First-principles data

Si2N2O (disilicon dinitride oxide), PKA on the Si sublattice, sinoite structure, axes c < b < a, bonded to 3 N and 1 O, 200-atom cell at 0 K by r2SCAN molecular dynamics (remark: this method missed its lab check in oxides) -> mean threshold displacement energy (for any lasting damage, over 6 random directions) 46.5 eV, lowest threshold displacement energy (for any lasting damage, of 12 directions tried) 21.6 eV, mean threshold displacement energy (for a Frenkel pair, not necessarily of the struck atom, over 6 random directions) 53.0 eV, lowest threshold displacement energy (for a Frenkel pair, not necessarily of the struck atom, of 12 directions tried) 21.6 eV